Calculated properties

Within DFT (r2SCAN), a (11-1) slab of osarsite (OsAsS) (space group P2₁/c) is found to have a surface energy of 1.57 J/m².
Within DFT (r2SCAN), a (001) slab of monoclinic WO₃ (space group P2₁/c) is found to have a surface energy of 1.98 J/m².
Within DFT (r2SCAN), a (010) slab of orthorhombic Hf₂BN (space group Cmcm) is found to have a surface energy of 1.72 J/m².
Within r2SCAN+rVV10, a (230) slab of orthorhombic magnesium indium tin nitride MgIn₂SnN₄ (space group Pmn2₁) is found to have a surface energy of 1.75 J/m².
Within DFT (r2SCAN), a (122) slab of orthorhombic dysprosium magnesium aluminum boride Dy₄MgAl₃B₁₆ (space group Pmm2) is found to have a surface energy of 2.00 J/m².
The (11-20) surface of ZnTi3O7 (space group R3) was studied in DFT (r2SCAN), where its surface energy equals 0.95 J/m².
Within r2SCAN+rVV10, the (001) surface of BeGaAsTe (space group Pmn21) (remark: may be polar) is found to have a surface energy of 0.62 J/m².
Within DFT (r2SCAN), the (01-12) surface of Sc3CN (space group P3m1) is found to have a surface energy of 1.24 J/m².
A (111) slab of cubic LuZrCo₄ intermetallic (space group F-43m) (spin-unpolarized) was studied in DFT (PBEsol), where its surface energy equals 2.46 J/m².
A (001) slab of monoclinic CaSb₂S₄ (space group C2/m) was studied in r2SCAN+rVV10, where its surface energy equals 0.15 J/m².
Within DFT (r2SCAN), a (001) slab of tetragonal Ir₅Sn₆Bi intermetallic (space group I4mm) is found to have a surface energy of 1.07 J/m².
A (110) slab of tetragonal vanadium molybdenum hydride V₂Mo₃H (space group I-4m2) was studied in DFT (r2SCAN), where its surface energy equals 2.91 J/m².
The (100) surface of MgGa2Se4 (space group I-4) was studied in r2SCAN+rVV10, where its surface energy equals 0.68 J/m².
Within DFT (r2SCAN), a (10-1) slab of monoclinic lanthanum beryllium oxide La₂BeO₄ (space group P2₁/c) is found to have a surface energy of 0.93 J/m².
A (031) slab of orthorhombic BPH₄ (space group Amm2) was studied in r2SCAN+rVV10, where its surface energy equals 0.17 J/m².
Within DFT (r2SCAN), a (103) slab of tetragonal Ta₃Re intermetallic (space group P4/mmm) is found to have a surface energy of 3.14 J/m².
A (001) slab of monoclinic PtZn₄ intermetallic (space group Cm) was studied in DFT (r2SCAN), where its surface energy equals 1.19 J/m².
The (120) surface of NOF3 (space group Pnma) was studied in r2SCAN+rVV10 (remark: perhaps lowered by a distortion), where its surface energy equals 0.04 J/m².
A (110) slab of tetragonal indium rhodium sulfide InRh₃S₆ (space group I4₁/amd) was studied in r2SCAN+rVV10 (remark: may be polar), where its surface energy equals 0.95 J/m².
Within DFT (r2SCAN), the (100) surface of BaLa2O4 (space group Pnma) is found to have a surface energy of 0.79 J/m².
The (023) surface of Cu2PaTe3 (space group Cmcm) was studied in r2SCAN+rVV10, where its surface energy equals 0.79 J/m².
Within DFT (r2SCAN), a (122) slab of tetragonal Pt₅SeS₄ (space group P4₂/m) (remark: may be polar) is found to have a surface energy of 1.10 J/m².
Within DFT (r2SCAN), a (010) slab of monoclinic ScP₃O₉ (space group Cc) (remark: perhaps lowered by a distortion) is found to have a surface energy of 1.33 J/m².
A (0001) slab of rhombohedral samarium chromium oxide Sm₆CrO₁₂ (space group R-3) (spin-unpolarized) was studied in DFT (r2SCAN), where its surface energy equals 0.76 J/m².
Within r2SCAN+rVV10, a (100) slab of tetragonal tin antimonide SnSb₂ (space group P4/mmm) is found to have a surface energy of 0.47 J/m².
A (100) slab of orthorhombic YTaOsPtSb₂ (space group Pmn2₁) was studied in DFT (r2SCAN), where its surface energy equals 1.61 J/m².
Within DFT (r2SCAN), a (201) slab of tau-MnAl (space group P4/mmm) is found to have a surface energy of 1.79 J/m².
Within DFT (PBEsol), a (0001) slab of hexagonal tungsten rhenium nitride WRe₂N (space group P-6m2) is found to have a surface energy of 1.82 J/m².
Within DFT (r2SCAN), a (0001) slab of rhombohedral Na₄LiAgAl₂F₁₂ (space group R3) (remark: may be polar) is found to have a surface energy of 0.81 J/m².
Within r2SCAN+rVV10, a (110) slab of orthorhombic VO₂F (space group Pmmn) is found to have a surface energy of 0.11 J/m².
A (011) slab of monoclinic potassium copper oxide K₅CuO₄ (space group P2₁/c) was studied in r2SCAN+U (remark: may be polar), where its surface energy equals 0.47 J/m².
Within r2SCAN+rVV10, a (01-13) slab of trigonal magnesium mercury telluride Mg₂HgTe₃ (space group P3m1) (remark: perhaps lowered by a distortion) is found to have a surface energy of 0.43 J/m².